DFT results

Cd9TeSe8 in Cm, pair in the middle configuration by r²SCAN => minimum Te–Te separation 6.160 Å